DFT results

Q: What does a mean-field microkinetic model on RPBE//rev-vdW-DF2 (worse than guessing on published processes) give for thermal ALD of RuAl on Al-terminated RuAl(100) from RuH2(PF3)4, then AlCl3, then H2 (doses: 10 Pa for 2 s then 100 Pa for 10 s then 100 Pa for 10 s, with 5 s purges) (remark: this model missed its lab check; growth from the precursor alone may be false; no growth of RuAl; that may be false, as this functional puts deposition too far uphill)?
A: The net number of Al atoms deposited per unit area per cycle at 100 °C is 0.00 atoms/nm², the net number of Ru atoms deposited per unit area per cycle at 100 °C is 0.00 atoms/nm², the net number of Al atoms deposited per unit area per cycle at 200 °C is 0.00 atoms/nm², the net number of Ru atoms deposited per unit area per cycle at 200 °C is 0.00 atoms/nm², the net number of Al atoms deposited per unit area per cycle at 300 °C is 0.00 atoms/nm² and the net number of Ru atoms deposited per unit area per cycle at 300 °C is 0.00 atoms/nm².

Task: estimate the DFT-HSE06 result for fluorine substituting for oxygen in amorphous indium gallium zinc oxide (In:Ga:Zn = 5:1:6) (averaged across sites) (remark: a learned potential made the glass; not checked against measurements; the sites that gave a value needn't be typical).
Answer: O-vacancy filling reaction energy vs. ½F2 (q_empty = +2, q_filled = +1, EF at CBM, favorable below zero) -4.17 eV

Q: What does PBEsol ΔSCF on r²SCAN+rVV10 geometries give for a C atom (in C10H9Ru; bonded to H and 2 C, and to 2 Ru of the surface; one of 2 alike) of reacted RuCp2 (split into C10H9Ru (on Ru) and H (on Ru)) on pristine Ru(0001) (adsorbate coverage of 0.99 per nm²) (remark: its lab check passed, but had no case like this; other products may be lower)?
A: The C 1s binding energy (referenced to the Fermi level, calibrated to one measured line) is 284.72 eV.

Q: What does r²SCAN-D4//PBE0-D3(BJ) give for the gas-phase reaction CH3CH(OH)CH2NCH2 → CH3CH(CH2)OH + CH2N (remark: not checked against measurements)?
A: The reaction enthalpy ΔrH at T = 298 K is 285.4 kJ mol⁻¹.

Q: What does DFT-r2SCAN give for (Sr, Sn)-codoped w-GaN with Sr on 12.5% and Sn on 12.5% of cation sites (0 GPa, Ga36Sr6Sn6N48 quasirandom supercell, single configuration) (remark: not checked against measurements)?
A: The unit-cell dimension a is 3.328 Å and the lattice constant c is 5.361 Å.

Q: What does RPBE//rev-vdW-DF2 give for Cl(ads) on TiN(100), N/Ti-terminated (remark: the same calculation in rev-vdW-DF2 missed its lab check)?
A: The adsorbate binding energy (negative = attractive) is -3.62 eV and the E_f (vs. HCl(g), H2(g)) is -1.42 eV.

Task: estimate the r²SCAN+rVV10 on rescaled r²SCAN geometries result for C_{i} in Ni2Si (Pnma) (C incorporated from CH4 with loss of H2, at its preferred site coordinated to 2 Si and 4 Ni) (remark: not checked against measurements).
Answer: energy of solution ΔE_sol (ZPE not included) 4.06 eV and solution energy including r2SCAN zero-point energy 3.52 eV

Q: What does DFT-HSE06 give for an O vacancy in amorphous In-Ga oxide (In:Ga = 3:1) (180-atom sample no. 2, Fermi level at the conduction band minimum, against ½O2) (remark: a learned potential made the glass; not checked against measurements)?
A: The E_form (q = +2, most stable site) is 1.25 eV and the E_form (q = 0, most stable site) is 2.46 eV.

Task: estimate the DFT-r2SCAN result for Zn_{In} in wurtzite InN (defect charge of -1).
Answer: smallest eigenvalue of the on-site force-constant matrix of Zn 7.8 eV/Å², intermediate principal on-site spring constant k_mid of zinc 7.8 eV/Å² and on-site spring constant k_max of zinc in the direction of greatest stiffness 8.1 eV/Å²

Q: What does r²SCAN+rVV10 give for a freestanding HfO2 membrane with (-101) faces and 8 cation layers, derived from the monoclinic P21/c polymorph (H2O uptake: 3 per 35 Å² per face) (remark: not checked against measurements; sensitive to the arrangement of H)?
A: The average Bader charge on the cations of cation plane 7, counting from the surface of higher vacuum energy is 2.65 e and the average Bader charge on the cations of cation plane 8, counting from the surface of higher vacuum energy is 2.67 e.

Task: estimate the optB88-vdW//rev-vdW-DF2 result for the reaction Mo(N(CH3)2)2* + O* → Mo(CH3NCH2)(N(CH3)2)* + OH* on Mo(321) (remark: the same calculation in rev-vdW-DF2 missed its lab check).
Answer: Ea relative to separately adsorbed reactants 1.18 eV

Q: What does DFT-r2SCAN give for slip by 1/2[1-10] on the (111) plane in Si (Fd-3m) (on the shuffle plane, slip plane stretched equibiaxially by 2%) (remark: not checked against measurements)?
A: The unstable stacking fault energy γ_usf with in-plane relaxation also allowed is 1825 mJ/m² and the fraction of the full slip at which the generalized stacking fault energy peaks, also relaxed laterally is 0.5.

Q: What does DFT-HSE06 give for Cl on O's site in amorphous InGaZnO4 of low density (4.75 g/cm³) (Fermi level at the conduction band minimum, against ½Cl2 and ½O2) (remark: a learned potential made the glass; not checked against measurements)?
A: The formation energy standard deviation among defect sites, charge +1 is 0.43 eV.

Q: What does ωB97M-V//r²SCAN+rVV10 give for the reaction N-H* + AlCl3 → N-AlCl2* + HCl on non-crystalline Si3N4 with 4.3 surface NH2 and 4.3 surface NH per square nanometer (surface cell area 1.16 nm²) (remark: r2SCAN+rVV10 missed its lab check on barriers; its edge-sharing tetrahedra may be unusually reactive; one patch of a glass that a learned potential made; the slab has a lower form)?
A: The activation barrier from the adsorbed state is 1.11 eV and the apparent activation energy relative to the separated reactants is -1.45 eV.

Task: estimate the DFT-r2SCAN result for an In atom (bonded to 6 O and 1 H; to 6 O without the defect; 2.17 Å from the defect) at interstitial H (charge -1; as H on metal; nearest metals In at 2.0 Å, Ga at 2.1 Å, In at 2.2 Å, Ga at 2.6 Å and Ga at 3.0 Å) in non-crystalline In–Ga–Zn oxide with [In]:[Ga]:[Zn] = 2:2:1 (remark: not checked against measurements; a learned potential made the glass; usually not the lowest form at this charge; without the cell's charged background, about 0.2 eV higher per unit of positive charge; with the core hole its sign may differ).
Answer: In 1s binding energy shift in the initial-state approximation, relative to the In mean in the pristine film -0.25 eV and initial-state In 1s core-level shift (CLS) from the same atom's binding energy in the pristine structure 0.00 eV

Q: What does B2GP-PLYP-D3(BJ)//ωB97X-D3(BJ) give for the gas-phase dissociative ionization e⁻ + Ru(CO)2(PF3) → Ru(CO)(PF3)⁺ + CO + 2 e⁻ (remark: not checked against measurements)?
A: The 0 K thermochemical threshold energy is 9.43 eV.

Task: estimate the harmonic transition-state theory on optB88-vdW//rev-vdW-DF2 result for the reaction SiF2CH3(a) → SiFCH3(a) + F(a) on PtSi(011), Si termination, b < a < c axis convention (remark: the same calculation in rev-vdW-DF2 missed its lab check on barriers).
Answer: log10 of the rate constant of the forward reaction in s⁻¹ at 200 °C 5.8, log10 of the rate constant of the forward reaction in s⁻¹ at 300 °C 7.0, log10 of the rate constant of the forward reaction in s⁻¹ at 400 °C 7.8 and log10 of the reverse rate constant in s⁻¹ at 300 °C, per site at unit coverages 7.2

Q: What does r²SCAN+rVV10//rev-vdW-DF2 give for the reaction SiFI* → SiF* + I* on Si-terminated hexagonal MoSi2(10-11) (remark: not checked against measurements; the surface itself rearranges)?
A: The ΔE_rxn (species adsorbed separately) is -0.64 eV.

Task: estimate the ωB97M-V//r²SCAN+rVV10 result for the reaction O-H* + MoCp2H2 → O-MoH2(C5H5)* + CpH (MoCp2H2 = bis(cyclopentadienyl)dihydridomolybdenum) on a-Al2O3 slab with 7.2 surface OH per nm² (surface cell area 1.11 nm²) (remark: not checked against measurements; one patch of a glass that a learned potential made; the slab has a lower form).
Answer: ΔE_rxn (separated reactants → adsorbed products) 0.19 eV, reaction energy from the separated reactants to the separated products 0.72 eV and byproduct desorption energy, E_des 0.53 eV

Q: What does unimolecular rate theory on ωB97M(2)//PBE0-D3(BJ) give for gaseous IrF4 (N2 bath gas at 100 Pa, reactant at 10 Pa) (remark: the same calculation in ωB97M-V missed its lab check on main-group rates)?
A: The decadic logarithm of the maximum total rate coefficient for single-step unimolecular decomposition in s⁻¹ at 100 °C is -35.6, the decadic logarithm of the maximum total rate coefficient for single-step unimolecular decomposition in s⁻¹ at 200 °C is -25.0, the decadic logarithm of the maximum total rate coefficient for single-step unimolecular decomposition in s⁻¹ at 300 °C is -18.2 and the decadic logarithm of the maximum total rate coefficient for single-step unimolecular decomposition in s⁻¹ at 400 °C is -13.5.

Q: What does PBE0-D3(BJ) on r²SCAN+rVV10 geometries give for the reaction Si-O + HCl → Si-Cl + H-O of one molecule with one Si-O bond in amorphous SiO2 with one OH group to six Si (modelled as Si36O75H6) (at one 1.59 Å bond picked as typical, with the attacked Si bonded to 4 O, and the leaving O to 2 Si at an angle of 172° to the bond) (remark: the glass is a bond-switching model)?
A: The computed band gap at Γ of the host cell before the molecule is added is 8.26 eV and the computed cell bandgap at the Γ point with the molecule adjacent, prior to reaction is 7.60 eV.

Task: estimate the HSE06-D3(BJ)//r²SCAN+rVV10 with a ωB97M-V cluster correction result for the reaction O-Ta(NMe2)4* + H → O-Ta(NMe2)3* + HNMe2 (ligand's removal by a hydrogen atom; following O-H* + Ta(NMe2)5 → O-Ta(NMe2)4* + HNMe2; the grafted Ta is bonded to one O of the surface) on low-cristobalite SiO2(101) with 4.9 single silanol groups per square nanometre (1.63 nm² supercell) (remark: not checked against measurements; other bonds change too).
Answer: reverse barrier from the adsorbed products 1.78 eV and overall kinetic barrier for reaction and desorption (largest cumulative climb between any state and a later one) 1.03 eV

Q: What does rev-vdW-DF2 give for the decomposition of adsorbed SiI3N(C(CH3)(NCH3))(CH3) to adsorbed N,N'-dimethylacetamidinate and adsorbed SiI3 over Si-terminated NiSi2(111) (Me-amd: N,N'-dimethylacetamidinate) (remark: not checked against measurements; a lower, chelated state may have been missed)?
A: The ΔE_rxn (species adsorbed separately) is -1.51 eV.

Q: What does r²SCAN-D4//ωB97X-D3(BJ) give for the gas-phase dissociative ionization e⁻ + Sr(C5Me5) → Sr⁺ + C5Me5 + 2 e⁻ (remark: not checked against measurements)?
A: The 0 K thermochemical threshold energy is 8.19 eV.

Task: estimate the r²SCAN-D4/SMD//B3LYP-D4 result for the aqueous cleavage of the Si-H bond of SiH(SiH3)2-H (a cluster model of silicon) by OH⁻ (2 further explicit waters, etchant at 1 mol/L, associative path) (remark: this method missed its lab check; the change with temperature is unreliable; rough, as its top isn't a saddle).
Answer: log10 of the Eyring rate constant per bond (s⁻¹) at 80 °C and 1 M etchant 2.9

Q: What does rev-vdW-DF2 give for AlCl3 on Al/Ir-terminated IrAl(110)?
A: The ΔZPE of adsorption is 0.02 eV, the net atoms-in-molecules (AIM) charge of the adsorbate is -0.06 e, the ΔΦ upon adsorption (1 adsorbate per 1.02 nm²) is 0.59 eV and the top harmonic vibrational frequency of the adsorbed species is 522 cm⁻¹.

Q: What does DFT-HSE06 give for the (H_{i}–O_{i}) defect complex in zincblende Si0.5Ge0.5 (an ordered alloy, charge 0, spin 1/2, about Cs symmetry, nucleus: Si with 4 Ge at 2.38 to 2.40 Å, 2.38 Å from the atom with the most spin) (remark: this charge is never the stable one; the isotropic part lacks core polarization)?
A: The weakest principal silicon-29 hyperfine coupling is -21.7 MHz, the ²⁹Si hyperfine parameter A2 (principal values ordered by magnitude) is -24.9 MHz and the largest-magnitude principal value of the ²⁹Si hyperfine tensor is -37.8 MHz.

Task: estimate the ωB97M-V/C-PCM//B3LYP-D4 result for the cleavage of the Si–Si bond in the Si cluster model SiH2(SiH3)-SiH3 by NH3 in water (with 3 extra water molecules treated explicitly, 1 mol L⁻¹ etchant, direct pathway involving no adduct) (remark: this method missed its lab check).
Answer: Gibbs free energy barrier at 25 °C (largest rise from the reactants or any preceding minimum) 151.6 kJ mol⁻¹ and log10 of the Eyring rate constant per bond (s⁻¹) at 25 °C and 1 M etchant -13.8

Task: estimate the DFT-r2SCAN result for an O atom (bonded to 3 Ga; 2.18 Å from the defect) at an O vacancy holding two H (charge 0; as two H on metals; the missing O was bonded to 3 Ga; nearest metals Ga at 2.0 Å, Ga at 2.0 Å, Ga at 2.5 Å, Ga at 3.2 Å and Ga at 3.6 Å) in amorphous oxide of In and Ga in the atomic ratio 1:5 (remark: not checked against measurements; a learned potential made the glass; with the core hole its sign may differ).
Answer: O 1s binding energy shift in the initial-state approximation, relative to the O mean in the pristine film 0.55 eV and initial-state O 1s core-level shift (CLS) from the same atom's binding energy in the pristine structure -0.04 eV

Task: estimate the DFT-PBEsol result for Hf0.75Zr0.25O2 (Pca2₁) (stress-free, single Hf24Zr8O64 special quasirandom structure, collective polarization reversal through the nonpolar tetragonal intermediate) (remark: not checked against measurements).
Answer: polarization switching barrier 69.1 meV per formula unit and spontaneous polarisation along c, taken as half the switched charge 54.4 μC cm⁻²

Task: estimate the DFT (LDA) result for monoclinic (P21/c) ZrO2 with C on 3.12% of the cation sites (stress-free, one quasi-random Zr31CO64 cell).
Answer: εr^S (static, mean) 18.6, smallest principal component of the clamped static dielectric tensor 15.9, intermediate principal low-frequency dielectric constant at constant strain, ionic plus electronic 19.5 and maximum principal value of the clamped static dielectric tensor (constant strain) 20.5

Task: estimate the rev-vdW-DF2//r²SCAN+rVV10 result for the reaction In* + F* + Zn(C2H5)2(g) → In(C2H5)* + ZnF(C2H5)(g) at a top In atom (originally bonded to 3 O and 3 F) on fluorinated bixbyite In2O3(111), with 3.4 F per nm² (1.78 nm² cell) (remark: not checked against measurements; a state may be metastable).
Answer: ΔE_rxn for the ligand-uptake step 0.62 eV